crystal	symmetry	method	result
In$_4$AuBa$_2$Ge$_3$	P-4m2	DFT-r2SCAN	Au quadrupolar coupling magnitude 210 MHz; frequency of the uppermost Au NQR line 105 MHz
Ba2Pd4AuBi3	P-4m2	r2SCAN+rVV10	Au quadrupolar coupling magnitude 193 MHz; frequency of the uppermost Au NQR line 96.3 MHz
GaIrHf	Pnma	DFT-r2SCAN	Ir quadrupolar coupling magnitude 483 MHz; frequency of the uppermost Ir NQR line 268 MHz
Ta2Ir2In	P4/mbm	DFT-r2SCAN	Ir quadrupolar coupling magnitude 254 MHz; frequency of the uppermost Ir NQR line 136 MHz
Sn$_3$AuPt$_4$Sr$_2$	P-4m2	DFT-r2SCAN	Au quadrupolar coupling magnitude 63.4 MHz; frequency of the uppermost Au NQR line 31.7 MHz
InAuBa$_2$	P4/mmm	DFT-r2SCAN	Au quadrupolar coupling magnitude 62.8 MHz; frequency of the uppermost Au NQR line 31.4 MHz
Au$_2$CoLa$_5$	Pbam	DFT-r2SCAN	Au quadrupolar coupling magnitude 359 MHz; frequency of the uppermost Au NQR line 190 MHz
Bi$_2$AuSc$_6$	P-62m	DFT-r2SCAN	Bi quadrupolar coupling magnitude 7.31 MHz; frequency of the uppermost Bi NQR line 1.22 MHz